Simulation summary

1. missing Ge atom close to the GeO2/Ge(001) heterointerface, layer: amorphous GeO2, distance from interface 2: 0.1 Å, bonded atoms: 1 Ge + 3 O: HISS (remark: one site in one model; one charge is only metastable; includes a wider rearrangement of the stack; not converged with the cell's size; the same calculation in HSE06 missed its lab check) energy of the +2/0 charge transition level above the valence-band maximum of germanium -0.51 eV
2. interstitial H near the interface of HfO2 on Ge(001), 3.8 Å into the amorphous HfO2 from interface 1, the upper (001) face of Ge against HfO2, bonded to 1 O at charge +1, bonded to 3 Hf at charge -1: TASK (remark: one site in one model; one charge is only metastable; includes a wider rearrangement of the stack; its rebonding leaves an atom further out short of a bond; its depth differs with its charge; the same calculation in HSE06 missed its lab check) energy of the +1/0 charge transition level above the valence-band maximum of germanium 2.01 eV, energy of the +1/-1 charge transition level above the valence-band maximum of germanium 1.02 eV